{"formula": "lanthanum gadolinium aluminum fluoride (LaGd₂Al₃F₁₈)", "sg": "Immm, no. 71", "xc": "HISS", "remark": "doubtful", "reciprocal of the direction-averaged inverse hole effective mass [m0]": 6.100}
{"formula": "Ag₃BiCsRb₂Sb", "sg": "R3m, no. 160", "xc": "GGA-PBEsol", "reciprocal of the direction-averaged inverse hole effective mass [m0]": 0.559, "G_VRH [GPa]": 9.63, "VRH-averaged elastic modulus E [GPa]": 24.71, "Γ-point frequency of the computational cell's topmost phonon branch [1/cm]": 191.8, "ΔE_mix vs. R-3m CsRb₂Ag₃Bi₂ and R-3m CsRb₂Ag₃Sb₂ [meV/atom]": 0.732, "ν_VRH": 0.282}